First-principles data

DFT (PBE) predicts that alpha-tungsten trioxide (space group P4/nmm, #129) has a polycrystalline transverse sound velocity of 3.760 km s⁻¹ and a Debye temperature from elastic constants of 513.3 K. Measurements on WO3 (phase not stated) find a Debye temperature of 380 K (1 to 55 K, calorimetric, heat capacity).
GFN1-xTB (tight binding) gives B4GaN5 (space group R3m, #160) a polycrystalline transverse sound velocity of 7.054 km s⁻¹ and a Debye temperature from elastic constants of 1214 K.
DFT-LDA gives In2S2Se2Zn (space group Cmm2, #35) a polycrystalline transverse sound velocity of 2.123 km s⁻¹ and a Debye temperature from elastic constants of 243.9 K.
DFT (PBEsol) gives Pt (platinum) a polycrystalline transverse sound velocity of 1.771 km s⁻¹ and a Debye temperature from elastic constants of 241.7 K. Experimentally, it has a transverse speed of sound of 1730 m/s (293 K) and a Debye temperature of 230 K (fcc).